[r²SCAN] A15 tungsten, Cu(W) defect (12-fold site), sublattice concentration 1/32: substitution energy = 1.11 eV
[r2SCAN+rVV10] PtBa4O6 in R-3c, In(Pt) defect, sublattice concentration 1/4: substitution energy = -1.45 eV
[DFT-LDA] Zn5CdSe3Te3 in Cm, Au(Zn) defect (site 3 of 5), sublattice concentration 1/15 (remark: doubtful: it includes the strain energy of another functional's geometry): substitution energy = 2.06 eV
[GGA-PBEsol] PtNi3GeSi3 in R3, As substituting for Ge, 1 in 4: substitution energy = 0.48 eV
[WC] GaAl5P5As in Pm, Te substituting for P (site 1 of 5), 1 in 10 (remark: doubtful: it includes the strain energy of another functional's geometry): substitution energy = 1.42 eV
[GGA-PBEsol] HgIn4Te3 in P2/c, Bi(Te) defect (site 2 of 3), sublattice concentration 1/12: substitution energy = 0.74 eV
[SevenNet-l3i5 (machine-learned potential)] Mo3TaSe8 in P-6m2, Te(Se) defect (site 4 of 4), sublattice concentration 1/24 (remark: doubtful: it includes the strain energy of another functional's geometry): substitution energy = 0.64 eV
[r²SCAN] Mo5W4 in I4/mmm, Cr(W) defect, sublattice concentration 1/12: substitution energy = 0.62 eV
[DFT-LDA] ordered GaTe0.125Se0.375S0.5 in P1, Br(Se) defect (site 2 of 3), sublattice concentration 1/6 (remark: doubtful: it includes the strain energy of another functional's geometry): substitution energy = 0.65 eV
[r2SCAN+SOC] IrNb in P4/mmm, Ta(Nb) defect, sublattice concentration 1/16: substitution energy = -0.18 eV
[PET-OMat-S (machine-learned potential)] Sr2PtPd3Si4 in C222, In substituting for Pd (4-fold site), 1 in 9: substitution energy = 1.48 eV
[r2SCAN+D3(BJ)] 2H-TaS2 in P63/mmc, Rh substituting for Ta, 1 in 8: substitution energy = 1.75 eV